Calculated properties

Mo2SSe3 (space group P-3m1, #164), biaxial ε_∥ = -1.5%, (0001) plane
functional: r2SCAN+D3(BJ)
harmonic mean of the directional hole effective masses: 1.212 m0

TiO2(B), [010] axis strained uniaxially by -2%
functional: DFT (PBE)
strain energy: 3.595 meV/atom
axial stress under uniaxial loading (tensile positive): -4.537 GPa

RbO3Cl (space group R3m)
functional: DFT (PBE)
remark: without LO-TO splitting
top zone-centre optical mode: 877 cm⁻¹

bismoclite (BiOCl) (space group P4/nmm, #129)
functional: DFT (PBE)
density: 7.053 g/cm3
mean nearest-neighbour distance: 2.590 Å
lattice constant a: 3.912 Å
length of lattice vector c: 8.012 Å
avg. NN distance at the Bi site (4 neighbors): 2.338 Å
experiment: density 7.72 g/cm³ (288 K), a = 3.883, c = 7.347 Å (tetragonal)

MoSnS2Se2, nanosheet
functional: r2SCAN meta-GGA
mean nearest-neighbour distance: 2.507 Å
thickness d from the bottommost to the topmost atom: 3.170 Å
lattice constant a: 3.515 Å
b lattice parameter: 6.599 Å
avg. NN distance at the Mo site (6 neighbors): 2.479 Å

L11 NiCu (space group R-3m), at 3 GPa
functional: DFT (PBEsol)
lattice constant a: 2.460 Å
length of lattice vector c: 12.13 Å
density: 9.573 g/cm3
mean nearest-neighbour distance: 2.460 Å
shortest Cu nearest-neighbour distance: 2.460 Å
longest Cu–neighbour distance in the first coordination sphere: 2.471 Å

SnSiO4 (space group Cmmm, #65), biaxial ε_∥ = -0.75%, (001) plane
functional: HSE06@PBE
calculated minimum direct band gap: 3.788 eV

HfW3C2 (space group P63/mmc)
functional: vdW-DF-cx
enthalpy of formation: 0.09 eV per atom

CuNiF3 (space group R-3c, #167)
functional: PBE+U
enthalpy of formation: -1.80 eV per atom

In4GaAlAs5P (space group Cm, #8)
functional: DFT (PBE)
lattice constant a: 18.54 Å
b lattice parameter: 4.235 Å
length of lattice vector c: 8.473 Å
density: 4.931 g/cm3
mean nearest-neighbour distance: 2.561 Å
interaxial angle β in the conventional cell: 103.2 °

Al3GaSe4 (space group I422, #97), 3 GPa
functional: PET-OMat-S (machine-learned potential)
V/N: 21.9 A^3/atom

BiSbTe3 (space group R3m, #160), 4 GPa
functional: rev-vdW-DF2
V/N: 31.3 A^3/atom